{"formula": "α-Al2O3", "sg": "R-3c", "case": "In on Al's site, charge +1, spin 1/2, about C1 symmetry, nucleus: O with 3 Al at 1.86 to 2.06 Å and 1 In at 2.37 Å, with the most spin", "xc": "r²SCAN on HSE06 geometries", "remark": "in a test radical the isotropic part was over 25% off the all-electron value", "isotropic ¹⁷O hyperfine coupling a [MHz]": -62.6, "axial ¹⁷O hyperfine coupling b (A∥ = a + 2b) [MHz]": -69.7}
{"formula": "indium gallium zinc oxide", "sg": "P2/m, monoclinic", "case": "N_i defect, Ga and Zn ordered in rows, charge +1, spin 1, about Cs symmetry, nucleus: O with 1 Ga at 1.93 Å and 3 In at 2.19 to 2.23 Å, 2.66 Å from the atom with the most spin", "xc": "r²SCAN on HSE06 geometries", "remark": "this charge is never the stable one; in a test radical the isotropic part was over 25% off the all-electron value", "isotropic ¹⁷O hyperfine coupling a [MHz]": -6.63, "axial ¹⁷O hyperfine coupling b (A∥ = a + 2b) [MHz]": 1.81}
{"formula": "low quartz (silicon dioxide)", "case": "P_Si–N_O center, charge -1, spin 1/2, about C1 symmetry, nucleus: O with 1 Si at 1.60 Å and 1 P at 1.79 Å, 1.79 Å from the atom with the most spin", "xc": "DD-PBE0 on HSE06 geometries", "remark": "this charge is never the stable one", "isotropic ¹⁷O hyperfine coupling a [MHz]": -125, "axial ¹⁷O hyperfine coupling b (A∥ = a + 2b) [MHz]": -33.1, "quadrupole coupling eQVzz/h of ¹⁷O [MHz]": -5.44, "net spin on the atom (in its Voronoi cell) [electrons]": 0.198}
{"formula": "hafnium orthosilicate", "sg": "I41/amd, tetragonal", "case": "Si_Hf defect, charge +1, spin 1/2, about C1 symmetry, nucleus: O with 1 Si at 1.67 Å and 1 Hf at 2.15 Å, with the most spin", "xc": "r²SCAN on HSE06 geometries", "remark": "a lower, rearranged state exists; in a test radical the isotropic part was over 25% off the all-electron value", "isotropic ¹⁷O hyperfine coupling a [MHz]": -80.0, "axial ¹⁷O hyperfine coupling b (A∥ = a + 2b) [MHz]": -96.6}
{"formula": "o-hafnium dioxide", "sg": "Pca21, orthorhombic", "case": "O_i defect, charge +1, spin 1/2, about C1 symmetry, nucleus: O with 3 Hf at 2.06 to 2.15 Å, 2.55 Å from the atom with the most spin", "xc": "HSE06", "remark": "this charge is never the stable one; the electron may be partly the host's own", "isotropic ¹⁷O hyperfine coupling a [MHz]": -8.46, "axial ¹⁷O hyperfine coupling b (A∥ = a + 2b) [MHz]": -6.27, "quadrupole coupling eQVzz/h of ¹⁷O [MHz]": 2.48, "field-gradient asymmetry η": 0.30, "net spin on the atom (in its Voronoi cell) [electrons]": 0.035, "net s spin on the atom (in its PAW sphere) [electrons]": 0.001}
{"formula": "rutile titania", "case": "V_Ti defect, charge 0, spin 1, about C1 symmetry, nucleus: O with 1 O at 1.21 Å and 2 Ti at 2.41 to 2.61 Å, 1.21 Å from the atom with the most spin", "xc": "HSE06", "remark": "the state is in doubt", "isotropic ¹⁷O hyperfine coupling a [MHz]": -36.1, "axial ¹⁷O hyperfine coupling b (A∥ = a + 2b) [MHz]": 39.0, "quadrupole coupling eQVzz/h of ¹⁷O [MHz]": -9.82, "field-gradient asymmetry η": 0.11, "net spin on the atom (in its Voronoi cell) [electrons]": 0.835, "net s spin on the atom (in its PAW sphere) [electrons]": 0.013}
{"formula": "sinoite (disilicon dinitride oxide)", "case": "V_O–Al_Si center, charge 0, spin 1/2, about C1 symmetry, nucleus: O with 2 Si at 1.62 to 1.63 Å, 3.72 Å from the atom with the most spin, mean of 2 alike", "xc": "DD-PBE0 on HSE06 geometries", "remark": "this charge is never the stable one", "isotropic ¹⁷O hyperfine coupling a [MHz]": -3.90, "axial ¹⁷O hyperfine coupling b (A∥ = a + 2b) [MHz]": -0.45, "quadrupole coupling eQVzz/h of ¹⁷O [MHz]": -5.45, "net spin on the atom (in its Voronoi cell) [electrons]": 0.003}
{"formula": "HfZrO4", "sg": "Pc", "case": "La on Zr's site, polar orthorhombic phase, Hf and Zr in alternate (001) planes, charge +1, spin 1, about C1 symmetry, nucleus: O with 1 O at 2.08 Å, 1 Hf at 2.09 Å, 1 Zr at 2.13 Å and 1 La at 2.31 Å, 5.24 Å from the atom with the most spin", "xc": "DD-PBE0 on HSE06 geometries", "remark": "a lower, rearranged state exists; the defect's images may have set the spin's place", "isotropic ¹⁷O hyperfine coupling a [MHz]": -27.3, "axial ¹⁷O hyperfine coupling b (A∥ = a + 2b) [MHz]": -42.9, "quadrupole coupling eQVzz/h of ¹⁷O [MHz]": -8.82, "net spin on the atom (in its Voronoi cell) [electrons]": 0.523}
{"formula": "monoclinic ZrO2", "sg": "P21/c", "case": "interstitial C, charge -1, spin 1/2, about C1 symmetry, nucleus: O with 4 Zr at 2.16 to 2.31 Å, 2.69 Å from the atom with the most spin", "xc": "r²SCAN on HSE06 geometries", "remark": "this charge is never the stable one; in a test radical the isotropic part was over 25% off the all-electron value", "isotropic ¹⁷O hyperfine coupling a [MHz]": -21.5, "axial ¹⁷O hyperfine coupling b (A∥ = a + 2b) [MHz]": -6.04}
{"formula": "wurtzite ZnO", "sg": "P63mc", "case": "Pt on Zn's site, charge +1, spin 1/2, about Cs symmetry, nucleus: O with 3 Zn at 1.93 to 2.03 Å and 1 Pt at 2.03 Å, 2.03 Å from the atom with the most spin, mean of 2 alike", "xc": "DD-PBE0 on HSE06 geometries", "isotropic ¹⁷O hyperfine coupling a [MHz]": -5.71, "axial ¹⁷O hyperfine coupling b (A∥ = a + 2b) [MHz]": -8.48, "quadrupole coupling eQVzz/h of ¹⁷O [MHz]": -3.84, "net spin on the atom (in its Voronoi cell) [electrons]": 0.045}
{"formula": "rutile germanium oxide", "case": "V_Ge defect, charge 0, spin 1, about Cs symmetry, nucleus: O with 1 O at 1.23 Å and 2 Ge at 2.13 to 2.17 Å, 1.23 Å from the atom with the most spin", "xc": "PBEsol on HSE06 geometries", "remark": "a lower, rearranged state exists; the state is in doubt; the ground state is unsure", "isotropic ¹⁷O hyperfine coupling a [MHz]": -7.70, "axial ¹⁷O hyperfine coupling b (A∥ = a + 2b) [MHz]": 20.7, "quadrupole coupling eQVzz/h of ¹⁷O [MHz]": -11.4, "net spin on the atom (in its Voronoi cell) [electrons]": 0.465}
{"formula": "beta-gallia", "case": "Cr_Ga defect, charge 0, spin 3/2, on the Ga site with 6 O at a mean 2.00 Å, about Cs symmetry, nucleus: O with 2 Ga at 1.83 Å and 1 Cr at 1.96 Å, 1.96 Å from the atom with the most spin", "xc": "r²SCAN on HSE06 geometries", "remark": "in a test radical the isotropic part was over 25% off the all-electron value", "isotropic ¹⁷O hyperfine coupling a [MHz]": 1.07, "axial ¹⁷O hyperfine coupling b (A∥ = a + 2b) [MHz]": -1.22}
{"formula": "MgO", "sg": "Fm-3m", "case": "vacancy of Mg next to interstitial H, charge +1, spin 1, about Cs symmetry, nucleus: O with 5 Mg at 2.12 to 2.23 Å, 2.96 Å from the atom with the most spin", "xc": "DD-PBE0 on HSE06 geometries", "remark": "HSE06, which gave the structure, may spread the hole too far", "isotropic ¹⁷O hyperfine coupling a [MHz]": -24.4, "axial ¹⁷O hyperfine coupling b (A∥ = a + 2b) [MHz]": -59.4, "quadrupole coupling eQVzz/h of ¹⁷O [MHz]": -15.3, "net spin on the atom (in its Voronoi cell) [electrons]": 0.804}
{"formula": "c-indium sesquioxide", "case": "N_i defect, charge +1, spin 1, about C1 symmetry, nucleus: O with 4 In at 2.16 to 2.26 Å, 2.78 Å from the atom with the most spin", "xc": "r²SCAN on HSE06 geometries", "remark": "in a test radical the isotropic part was over 25% off the all-electron value", "isotropic ¹⁷O hyperfine coupling a [MHz]": -7.64, "axial ¹⁷O hyperfine coupling b (A∥ = a + 2b) [MHz]": -2.49}